With transition-state theory on rev-vdW-DF2//r²SCAN+rVV10, we obtain for the reaction N-H* + Ru(EtCp)(NC4H4) → N-Ru(EtCp)* + pyrrole (Ru(EtCp)(NC4H4) = (ethylcyclopentadienyl)(pyrrolyl)ruthenium) at a full inhibitor layer of acetic acid (bound by AcOH + NH2* → C2H3O2* + NH3; 4.3 per nm²) on a-Si$_{3}$N$_{4}$ surface bearing 4.3 NH$_{2}$ groups and 4.3 NH groups per nm² (supercell area 1.16 nm², p$_{gas}$ = 10 Pa) (remark: not checked against measurements; its edge-sharing tetrahedra may be unusually reactive; one patch of a glass that a learned potential made; the slab has a lower form; with estimated vibrations) a log10 of the site-normalized net reaction rate in s⁻¹ at 150 °C, with competing channels neglected of -20.0, a log10 of the site-normalized net reaction rate in s⁻¹ at 250 °C, with competing channels neglected of -16.5 and a log10 of the site-normalized net reaction rate in s⁻¹ at 350 °C, with competing channels neglected of -14.1.

Calculations on the reaction O-H* + Hf(NMe2)4 → O-Hf(NMe2)3* + HNMe2 (Hf(NMe2)4 = tetrakis(dimethylamido)hafnium) at a full inhibitor layer of acetylacetone (enol) (bound by Hacac + OH* → C5H7O2* + H2O; 3.6 per nm²) on amorphous Al2O3 with 7.2 OH per nm² (1.11 nm² cell, gas at 10 Pa) with transition-state theory on r²SCAN+rVV10 (remark: not checked against measurements; from a constrained structure, not a true saddle; one patch of a glass that a learned potential made; the slab has a lower form; with estimated vibrations) yield a log10 of the site-normalized net reaction rate in s⁻¹ at 150 °C, with competing channels neglected of -18.2, a log10 of the site-normalized net reaction rate in s⁻¹ at 250 °C, with competing channels neglected of -15.8 and a log10 of the site-normalized net reaction rate in s⁻¹ at 350 °C, with competing channels neglected of -14.1.

With transition-state theory on optB88-vdW//r²SCAN+rVV10, we obtain for the reaction [C4H7O]* + Mo(NtBu)2(NMe2)2 → NMe2* + [C4H7O]Mo(NtBu)2(NMe2)* (Mo(NtBu)2(NMe2)2 = bis(tert-butylimido)bis(dimethylamido)molybdenum) at a full inhibitor layer of butanal (bound by butanal → C4H7O* + ½ H2; 5.9 per nm²) on bare Mo(110) (1.54 nm² cell, gas at 10 Pa) (remark: not checked against measurements; a structure isn't fully relaxed; from a constrained structure, not a true saddle; the final products' energy is unknown; with estimated vibrations) a log10 of the site-normalized net reaction rate in s⁻¹ at 150 °C, with competing channels neglected of -65.0, a log10 of the site-normalized net reaction rate in s⁻¹ at 250 °C, with competing channels neglected of -53.8 and a log10 of the site-normalized net reaction rate in s⁻¹ at 350 °C, with competing channels neglected of -46.2.

Calculations on the reaction Zr(NMe2)4 → C8H23N4Zr* + H* (by C-H scission, on the surface's metal atoms; Zr(NMe2)4 = tetrakis(dimethylamido)zirconium) at a full inhibitor layer of bis(dimethylamino)dimethylsilane (bound by SiMe2(NMe2)2 → SiC4H12N* + C2H6N*; 1.1 per nm²), less one molecule per cell, on TiN(100) (clean surface) (supercell area 1.78 nm², p$_{gas}$ = 10 Pa) with transition-state theory on optB88-vdW//r²SCAN+rVV10 (remark: not checked against measurements; assumes that the H is carried off; its electronic state is in doubt; with estimated vibrations) yield a log10 of the site-normalized net reaction rate in s⁻¹ at 150 °C, with competing channels neglected of -3.8, a log10 of the site-normalized net reaction rate in s⁻¹ at 250 °C, with competing channels neglected of -0.6 and a log10 of the site-normalized net reaction rate in s⁻¹ at 350 °C, with competing channels neglected of 1.6.

Calculations on the reaction C4H12NSi* + H2O → C4H13NOSi + H* at a full inhibitor layer of bis(dimethylamino)dimethylsilane (bound by SiMe2(NMe2)2 + H* → SiC4H12N* + C2H7N; 0.7 per nm²) on methylated a-SiO$_{2}$ (SiOCH model) with 2.8 Si-CH$_{3}$ and 1.4 OH per nm² (supercell area 1.45 nm², p$_{gas}$ = 10 Pa) with transition-state theory on HSE06-D3(BJ)//r²SCAN+rVV10 (remark: r2SCAN+rVV10 missed its lab check on layers' densities and losses; one patch of a glass that a learned potential made; the slab may have a lower form) yield a log10 of the site-normalized net reaction rate in s⁻¹ at 150 °C, with competing channels neglected of -17.4, a log10 of the site-normalized net reaction rate in s⁻¹ at 250 °C, with competing channels neglected of -14.1, a log10 of the site-normalized net reaction rate in s⁻¹ at 350 °C, with competing channels neglected of -11.9 and a log10 of the site-normalized net reaction rate in s⁻¹ at 450 °C, with competing channels neglected of -10.2.

With transition-state theory on ωB97M-V//r²SCAN+rVV10, we obtain for the reaction OH* + Si(nBu)(OH)3 → C4H11O3Si* + H2O (Si(nBu)(OH)3 = butyltrihydroxysilane) on amorphous HfO2 with 6.7 OH per nm² (1.19 nm² cell, gas at 10 Pa) (remark: r2SCAN+rVV10 missed its lab check on sticking probabilities; a lower path may exist; one patch of a glass that a learned potential made; with estimated vibrations) a log10 of the site-normalized net reaction rate in s⁻¹ at 150 °C, with competing channels neglected of 4.3, a log10 of the site-normalized net reaction rate in s⁻¹ at 250 °C, with competing channels neglected of 4.3, a log10 of the site-normalized net reaction rate in s⁻¹ at 350 °C, with competing channels neglected of 4.3 and a log10 of the site-normalized net reaction rate in s⁻¹ at 450 °C, with competing channels neglected of 4.2.

With transition-state theory on rev-vdW-DF2//r²SCAN+rVV10, we obtain for the reaction Mo(CO)6 → Mo(CO)5* + CO* at a full inhibitor layer of hexanethiol (bound by HexSH → C6H13S* + ½ H2; 6.1 per nm²), less one molecule per cell, on bare (110) face of tungsten (supercell area 1.48 nm², p$_{gas}$ = 10 Pa) (remark: not checked against measurements; a lower path may exist; from a constrained structure, not a true saddle; the reference layer relaxed to a lower form; the top may be a constrained point on the way into the layer; with estimated vibrations) a log10 of the site-normalized net reaction rate in s⁻¹ at 150 °C, with competing channels neglected of -38.3, a log10 of the site-normalized net reaction rate in s⁻¹ at 250 °C, with competing channels neglected of -31.4 and a log10 of the site-normalized net reaction rate in s⁻¹ at 350 °C, with competing channels neglected of -26.7.

Calculations on the reaction HfCp(NMe2)3 → C11H22HfN3* + H* (by C-H scission; HfCp(NMe2)3 = (cyclopentadienyl)tris(dimethylamido)hafnium) at a full inhibitor layer of hexafluoroacetylacetone (enol) (bound by Hhfac → C5HO2F6* + ½ H2; 2.5 per nm²) on bare (0001) face of ruthenium (supercell area 1.57 nm², p$_{gas}$ = 10 Pa) with transition-state theory on rev-vdW-DF2//r²SCAN+rVV10 (remark: not checked against measurements; a product has no bond to the surface, and might desorb; an unconfirmed saddle; assumes that the H is carried off; the inhibitors move aside, over an unknown barrier; with estimated vibrations) yield a log10 of the site-normalized net reaction rate in s⁻¹ at 150 °C, with competing channels neglected of -6.4, a log10 of the site-normalized net reaction rate in s⁻¹ at 250 °C, with competing channels neglected of -6.5 and a log10 of the site-normalized net reaction rate in s⁻¹ at 350 °C, with competing channels neglected of -6.6.

With transition-state theory on rev-vdW-DF2//r²SCAN+rVV10, we obtain for the reaction O-H* + Ti(NMe2)4 → O-Ti(NMe2)3* + HNMe2 (Ti(NMe2)4 = tetrakis(dimethylamido)titanium) at a full inhibitor layer of acetic acid (bound by AcOH + OH* → C2H3O2* + H2O; 4.1 per nm²), less one molecule per cell, on non-crystalline TiO$_{2}$ with 4.1 surface OH groups per square nanometer (supercell area 1.46 nm², p$_{gas}$ = 10 Pa) (remark: not checked against measurements; from a constrained structure, not a true saddle; one patch of a glass that a learned potential made; with estimated vibrations) a log10 of the site-normalized net reaction rate in s⁻¹ at 150 °C, with competing channels neglected of -1.4, a log10 of the site-normalized net reaction rate in s⁻¹ at 250 °C, with competing channels neglected of -2.6 and a log10 of the site-normalized net reaction rate in s⁻¹ at 350 °C, with competing channels neglected of -3.3.

With transition-state theory on optB88-vdW//r²SCAN+rVV10, we obtain for the reaction [C6H13S]* + Hf(NMe2)4 → NMe2* + [C6H13S]Hf(NMe2)3 (Hf(NMe2)4 = tetrakis(dimethylamido)hafnium) at a full inhibitor layer of hexanethiol (bound by HexSH → C6H13S* + ½ H2; 6.1 per nm²) on bare (111) face of copper (supercell area 1.48 nm², p$_{gas}$ = 10 Pa) (remark: not checked against measurements; a surface atom is drawn up, over an unknown barrier; an inhibitor lifts off the surface, over an unknown barrier; from a constrained structure, not a true saddle; the final products' energy is unknown; with estimated vibrations) a log10 of the site-normalized net reaction rate in s⁻¹ at 150 °C, with competing channels neglected of -37.5, a log10 of the site-normalized net reaction rate in s⁻¹ at 250 °C, with competing channels neglected of -31.4 and a log10 of the site-normalized net reaction rate in s⁻¹ at 350 °C, with competing channels neglected of -27.2.